At the HSE06 on r2SCAN geometries level, Si3Ge (P-4m2) with Sb on 2.08% of the Si sites (7.5×10²⁰ cm⁻³) (ordered alloy, periodic array of neutral dopants, site beside 2 Si and 2 Ge, at the undoped r2SCAN lattice, site symmetry mm2, no spin-orbit coupling) (remark: not checked against measurements) shows a theoretical band gap of the undoped host of 0.908 eV.
At the HSE06 on r2SCAN geometries level, SnO2 (P42/mnm) with Mo on 6.25% of the Sn sites (1.7×10²¹ cm⁻³) (periodic array of neutral dopants, at the undoped r2SCAN lattice, no spin-orbit coupling) (remark: not checked against measurements) shows a theoretical band gap of the undoped host of 2.827 eV.
At the HSE06 on r2SCAN geometries level, heavily arsenic-doped 4H-SiC (P6_3mc) with 1.56% silicon-site substitution (7.6×10²⁰ cm⁻³) (ordered array of neutral impurities on quasi-cubic (k) sites, 4 nearest-neighbor C, pure host's r2SCAN lattice, local symmetry 3m, spin-orbit coupling neglected) (remark: not checked against measurements) shows a theoretical band gap of the undoped host of 3.136 eV.
At the LAK on r2SCAN geometries level, β-Ga2O3 (C2/m) with Zr on 2.5% of the Ga sites (9.5×10²⁰ cm⁻³) (periodic array of neutral dopants, site beside 6 O, at the undoped r2SCAN lattice, no spin-orbit coupling) (remark: not checked against measurements) shows a theoretical band gap of the undoped host of 3.245 eV.
According to HSE06 on r2SCAN geometries, Si (Fd-3m) with N on 1.56% of the Si sites (7.7×10²⁰ cm⁻³) (periodic array of neutral dopants, at the undoped r2SCAN lattice, site symmetry 3m, no spin-orbit coupling) (remark: not checked against measurements) has a theoretical band gap of the undoped host of 1.142 eV.
At the HSE06 on r2SCAN+rVV10 geometries level, 2H-MoTe2 (P63/mmc) with P on 6.25% of the Te sites (1.6×10²¹ cm⁻³) (bulk layered crystal, periodic array of neutral dopants, at the undoped r2SCAN+rVV10 lattice, no spin-orbit coupling) (remark: not checked against measurements) shows a theoretical band gap of the undoped host of 1.181 eV.
At the HSE06 on r2SCAN geometries level, Si (Fd-3m) doped with 1.85 at.% substitutional N (9.2×10²⁰ cm⁻³) (periodic doping, neutral charge state, lattice vectors held at pristine r2SCAN values, 3m symmetry at the dopant, SOC off) (remark: not checked against measurements) shows a theoretical band gap of the undoped host of 1.149 eV.
At the TASK on r2SCAN geometries level, rhombohedral InGaZnO₄ (R3m) with H substituting for 6.25% of the O (3.1×10²¹ dopants per cm³) (crystal with Ga and Zn in separate layers, periodic array of neutral dopants, site beside 1 Ga and 3 Zn, at the undoped r2SCAN lattice, no spin-orbit coupling) (remark: not checked against measurements) shows a theoretical band gap of the undoped host of 2.669 eV.